Formula & Space group & Functional & Result \\
\hline
NiPd3Si8 & Pm-3m & MS0 & V/N 15.2 A^3/atom \\
In2YKI6 & R3 & GGA-PBEsol & static relative permittivity 10.5 \\
LaFCl2 & C2/c & HSE & calculated lowest direct band-gap energy E_dir 6.520 eV \\
InK3P2 & Ibam & r²SCAN & enthalpy of formation -0.53 eV per atom \\